Simulation summary

| Compound | Space group | Case | experimental value | Theory | Remark | Result |
|---|---|---|---|---|---|---|
| TiMoN | I41md | (110) surface, 7.4 Å film | - | DFT (PBEsol) | - | surface formation energy 2.99 J/m^2 |
| rhombohedral caesium germanium bromide | - | - | - | DFT-LDA | doubtful | V/N 31.6 Å³/atom |
| rock salt lead(II) telluride | No. 225 | - | band gap 0.3 eV (rock-salt) | r2SCAN meta-GGA | - | theoretical electronic band gap 1.09 eV |
| chalcopyrite magnesium silicon nitride | No. 122 | - | - | PW91 | doubtful: it includes the strain energy of another functional's geometry | heat of formation -1.19 eV atom⁻¹ |
| orthorhombic As (arsenic) | No. 64 | two-dimensional crystal, 1-layer | - | DFT-LDA | - | IP 4.87 eV |
| PbSiAs2 | R3m | - | - | PBE+D3(BJ) | - | V/N 27.8 Å³/atom |
| Cu2Sb-type MnAlGe | P4/nmm | (001) surface, 17.5 Å film | - | DFT (PBE) | doubtful: it includes the strain energy of another functional's geometry | surface formation energy 1.19 J/m^2 |
| cubic CoTi(110) | No. 221 | 8.3-Å-thick slab | - | DFT (PBE) | - | average DOS within approximately ±0.2 eV of the Fermi level 0.749 states/eV per atom; maximum spin magnetic moment on a single atom 0.711 μ_B |
| tetragonal K2MgCrF6 | No. 139 | - | - | r2SCAN meta-GGA | - | maximum spin magnetic moment on a single atom 3.703 μ_B |
| rhombohedral PbSnSTe(11-20) | No. 160 | 4.3-Å-thick slab | - | DFT (PBEsol) | - | average nearest-neighbour interatomic distance 2.715 Å; height difference between the highest and lowest nuclei in the film 2.171 Å; min. internuclear distance 2.603 Å |
| orthorhombic LiSi2N3(110) | No. 36 | 13.8-Å-thick slab | - | DFT (PBEsol) | - | theoretical Eg^dir 3.868 eV |
| tetragonal Zn2CdF2Br4 | No. 139 | - | - | DFT (PBEsol) | - | orientationally averaged electronic relative permittivity εr,∞ 3.756; directionally averaged long-wavelength refractive index 1.938 |